Ca3Pd4Ga7 (space group C2/m) by r²SCAN → width of the energy range where the principal components of Re ε differ in sign 0.00 eV, mean interband ε″ (800–2500 nm) 51
Cu12GeSi3 (space group P4/mmm) by r²SCAN → width of the energy range where the principal components of Re ε differ in sign 0.00 eV, mean interband ε″ (800–2500 nm) 23